First-principles data

With harmonic transition-state theory on r²SCAN+rVV10//rev-vdW-DF2, we obtain for the reaction HI* → H* + I* on Mo/N-terminated β-Mo2N(001) (remark: the same calculation in rev-vdW-DF2 missed its lab check on barriers) a lg(k_fwd/s⁻¹) at 200 °C of 11.9, a lg(k_fwd/s⁻¹) at 300 °C of 12.1, a lg(k_fwd/s⁻¹) at 400 °C of 12.2, a 300 °C reverse rate constant per site at unit coverages, log10(k/s⁻¹) of -9.6 and a log10 of the reaction probability per incident gas molecule at 300 °C of 0.0.

With r²SCAN+rVV10, we obtain for the tetragonal (P42/nmc) phase of Hf0.5Zr0.5O2 doped with Mg on 3.12% of cation sites, with 1.56% of the O sites vacant for charge compensation (in-plane lattice fixed to the polar phase's (001) plane at +1% biaxial strain, most stable orientation of this phase, one Zr16Hf15MgO63 special quasirandom structure) (remark: the tetragonal cell is distorted, and is tetragonal only on average) a cell volume per cation of 33.99 Å^3 and an average in-plane stress (positive = tensile, negative = compressive) of 4.5 GPa.

With CCSD(T)//ωB97X-D3(BJ), we obtain for the gas-phase dissociation MoMeCl4 → MoMeCl3 + Cl (remark: not checked against measurements; some of this molecule's thresholds have a large triples correction) a 0 K bond dissociation energy of 2.14 eV.

Calculations on the reaction Ti(N(CH3)2)2Cl2* → Ti(N(CH3)2)2Cl* + Cl* on Al-terminated γ-TiAl(110) with rev-vdW-DF2 yield a d_TS(Ti-Cl), breaking bond of 3.42 Å, an imaginary frequency of the transition state (magnitude, rigid slab) of 83 cm^-1, a net Bader charge on the adsorbate in the activated complex of -1.94 e and a ZPE difference between transition state and initial state of -0.03 eV.

With RPBE on r²SCAN+rVV10 geometries, we obtain for a parallel-plate capacitor of wurtzite-type AlN(0001) with both Pt(111) plates grounded (film thickness 10 cation planes, face-centered cubic platinum strained in-plane to match the film, atomically sharp interfaces, single-domain state) (remark: the same calculation in r2SCAN+rVV10 missed its lab check; an electrode reconstructed; includes any change in the interface's bonding) a ΔΦ_B for electrons (P away from electrode − P toward electrode) of -0.03 eV.

With HSE06 on r²SCAN geometries, we obtain for an O atom (bonded to 3 In and 1 Zn; 2.79 Å from the defect) at an O vacancy (charge 0; the missing O was bonded to 4 In; nearest metals In at 2.0 Å, In at 2.1 Å, In at 2.5 Å, In at 2.5 Å and Ga at 3.5 Å) in amorphous InGaZnO4 of low density (5.53 g/cm³) (remark: such values missed their lab check; a learned potential made the glass) a ¹⁷O quadrupolar coupling constant C_Q of -1.63 MHz.

With ωB97X-D3(BJ), we obtain for gaseous TiCpCl3 (name: trichloro(cyclopentadienyl)titanium) a shortest Ti–C bond length (central atom to ligand) of 2.321 Å, a maximum centre-to-ligand Ti–C distance of 2.335 Å, a center-to-ligand Ti-Cl separation of 2.208 Å, a minimum Cl-Ti-Cl angle of 103 degrees, a θ_max(Cl–Ti–Cl) of 104 degrees and a narrowest Cl-Ti-Cp angle of 114 degrees.

With r²SCAN+rVV10//rev-vdW-DF2, we obtain for the conversion of adsorbed Al(C2H5)2 and adsorbed IrF6 into adsorbed Al(C2H5)2F and adsorbed IrF5 on Al/Ir-terminated IrAl(110) (remark: the same calculation in rev-vdW-DF2 missed its lab check; the surface itself rearranges) an activation energy relative to the separately adsorbed reactants of 0.36 eV.

Calculations on a freestanding (110)-oriented tetragonal Hf0.5Zr0.5O2 (P42/nmc) thin film with a thickness of 6 cation layers (cations ordered in alternating Hf and Zr planes, 1 NH3 added to each face of the 26 Å² surface cell, Miller indices for a 3.6 × 3.6 × 5.2 Å cell) with PBEsol on r²SCAN+rVV10 geometries (remark: not checked against measurements) yield an energy of the uncleaved crystal above the bulk monoclinic phase (space group P21/c) of 106.6 meV per cation.

Calculations on an In atom (bonded to 5 O; 3.78 Å from the defect) at an O vacancy holding two H (charge 0; as two H on metals; the missing O was bonded to 2 In and 1 Ga; nearest metals In at 1.8 Å, Ga at 2.1 Å, In at 2.4 Å, Ga at 3.1 Å and Zn at 3.4 Å) in amorphous mixed oxide of indium, gallium and zinc in the atomic proportions 3:1:2 with LAK on r²SCAN geometries (remark: such values missed their lab check, which had only other elements; a learned potential made the glass; includes a lasting rearrangement of the glass) yield a C_Q (e²qQ/h) of ¹¹⁵In of -378 MHz.

With transition-state theory on rev-vdW-DF2//r²SCAN+rVV10, we obtain for the reaction [C2H6N]* + RuCp2 → C5H5* + [C2H6N]Ru(C5H5) (RuCp2 = bis(cyclopentadienyl)ruthenium) at a full inhibitor layer of bis(dimethylamino)dimethylsilane (bound by SiMe2(NMe2)2 → SiC4H12N* + C2H6N*; 1.1 per nm²), less one molecule per cell, on bare TiN(100) (1.78 nm² cell, gas at 10 Pa) (remark: not checked against measurements; from a constrained structure, not a true saddle; the final products' energy is unknown; with estimated vibrations) a log10(r_net / s⁻¹) per site at 150 °C, competing reactions neglected of -41.5, a log10(r_net / s⁻¹) per site at 250 °C, competing reactions neglected of -33.5 and a log10(r_net / s⁻¹) per site at 350 °C, competing reactions neglected of -28.1.

With ωB97M-V//ωB97X-D3(BJ), we obtain for the gas-phase dissociation Zn(CH2Ph)Cl → ZnCl + CH2Ph (remark: not checked against measurements) a 0 K bond dissociation energy of 2.64 eV.